Calculations on AlGa3Hf3Tl5 [F222] with r2SCAN yield an average distance between Tl and its 12 nearest neighbours of 3.111 Å.